When BaIrRh2In4 (R-3m, no. 166) is calculated with HSE06 (remark: without LO-TO splitting), the highest Γ-point phonon frequency is 189 cm^-1. When InB4P5 (R3m, no. 160) is calculated with PET-MAD-S 1.6 (machine-learned potential) (remark: without LO-TO splitting), the highest Γ-point phonon frequency is 810 cm^-1. When Ni7Ga (I4/mmm, no. 139) is calculated with r2SCAN (remark: doubtful; without LO-TO splitting), the highest Γ-point phonon frequency is 296 cm^-1. When Co3Pd4Ni (Pmm2, no. 25) is calculated with EAM (force field) (remark: without LO-TO splitting), the highest Γ-point phonon frequency is 250 cm^-1. We ran PET-OMat-S (machine-learned potential) on MoPt12 (Im-3, no. 204) (remark: without LO-TO splitting) and found that its highest Γ-point phonon frequency is 210 cm^-1. We ran HSE06 on SrPdSb3 (I4mm, no. 107) (remark: without LO-TO splitting) and found that its highest Γ-point phonon frequency is 154 cm^-1. We ran r2SCAN+D3(BJ)-ATM on Ba2Si3O8 (P21) (+1.5% biaxial strain in the (001) plane) (remark: without LO-TO splitting) and found that its highest Γ-point phonon frequency is 1164 cm^-1. When Pt2AgCu3Al2 (R3m, no. 160) is calculated with SevenNet-l3i5 (machine-learned potential) (remark: without LO-TO splitting), the highest Γ-point phonon frequency is 325 cm^-1. When Rb2I3BrF2 (I4mm, no. 107) is calculated with PET-MAD-S 1.6 (machine-learned potential) (remark: without LO-TO splitting), the highest Γ-point phonon frequency is 290 cm^-1. We ran PBEsol on HgTlAsSe (R3m, no. 160) (remark: without LO-TO splitting) and found that its highest Γ-point phonon frequency is 188 cm^-1. We ran AM05 on CsRbBa2P2 (P-4m2) (remark: without LO-TO splitting) and found that its highest Γ-point phonon frequency is 202 cm^-1. We ran SevenNet-l3i5 (machine-learned potential) on Sr4PbTe5 (I4/mmm) (remark: without LO-TO splitting) and found that its highest Γ-point phonon frequency is 118 cm^-1. When Mo4Fe (I4/m, no. 87) is calculated with PET-OMat-S (machine-learned potential) (remark: without LO-TO splitting), the highest Γ-point phonon frequency is 247 cm^-1. We ran SevenNet-0 (machine-learned potential) on TaNiGe (P4/nmm, no. 129) (remark: without LO-TO splitting) and found that its highest Γ-point phonon frequency is 255 cm^-1. We ran SevenNet-l3i5 (machine-learned potential) on CsAcTe2 (P63/mmc, no. 194) (remark: without LO-TO splitting) and found that its highest Γ-point phonon frequency is 107 cm^-1. When NiCuIn2 (P-6m2, no. 187) is calculated with PET-OMat-S (machine-learned potential) (remark: without LO-TO splitting), the highest Γ-point phonon frequency is 209 cm^-1. We ran PET-OMat-S (machine-learned potential) on Hf2Co2Au (P4/mbm, no. 127) (remark: without LO-TO splitting) and found that its highest Γ-point phonon frequency is 232 cm^-1. When KFeO3 (Pm-3m) is calculated with HSE06 (remark: without LO-TO splitting), the highest Γ-point phonon frequency is 444 cm^-1. When HgMg2S2Se (R3m, no. 160) is calculated with PET-OMAD-S+D3(BJ) (machine-learned potential) (remark: without LO-TO splitting), the highest Γ-point phonon frequency is 344 cm^-1. When Ag2P2Se7 (C2/m) is calculated with MACE-MPA-0 (machine-learned potential) (remark: without LO-TO splitting), the highest Γ-point phonon frequency is 290 cm^-1. When RbKNaSb (P-6m2, no. 187) is calculated with SevenNet-l3i5 (machine-learned potential) (remark: without LO-TO splitting), the highest Γ-point phonon frequency is 138 cm^-1. We ran SevenNet-0 (machine-learned potential) on BaNiS2O8 (R-3) (remark: without LO-TO splitting) and found that its highest Γ-point phonon frequency is 1085 cm^-1. We ran SevenNet-l3i5 (machine-learned potential) on AuGaTeSe (P4mm, no. 99) (remark: without LO-TO splitting) and found that its highest Γ-point phonon frequency is 186 cm^-1. We ran SevenNet-l3i5 (machine-learned potential) on UNi2In (Fm-3m, no. 225) (+3.6% biaxial strain in the (001) plane) (remark: without LO-TO splitting) and found that its highest Γ-point phonon frequency is 164 cm^-1. When Cu2HgGeSeS2Te (Cm, no. 8) is calculated with PBEsol (remark: without LO-TO splitting), the highest Γ-point phonon frequency is 318 cm^-1. We ran PBEsol+D3(BJ) on kesterite-type Cu2HgSnSe4 (remark: without LO-TO splitting) and found that its highest Γ-point phonon frequency is 234 cm^-1. When FeCo15Ni4 (P4/mmm, no. 123) is calculated with PET-OMat-S (machine-learned potential) (remark: without LO-TO splitting), the highest Γ-point phonon frequency is 261 cm^-1. When NiCu6 (C2/m) is calculated with EAM (force field) (remark: without LO-TO splitting), the highest Γ-point phonon frequency is 281 cm^-1. When HfV4Mo (Cmmm) is calculated with PET-OMat-S (machine-learned potential) (remark: without LO-TO splitting), the highest Γ-point phonon frequency is 273 cm^-1. When LiZn2AlO4 (I-42m, no. 121) is calculated with MACE-MPA-0 (machine-learned potential) (remark: without LO-TO splitting), the highest Γ-point phonon frequency is 664 cm^-1. When CaAu5Ge2 (Immm) is calculated with MACE-MPA-0 (machine-learned potential) (remark: without LO-TO splitting), the highest Γ-point phonon frequency is 207 cm^-1. We ran PBEsol on wolframite-type gallium niobate (remark: without LO-TO splitting) and found that its highest Γ-point phonon frequency is 808 cm^-1.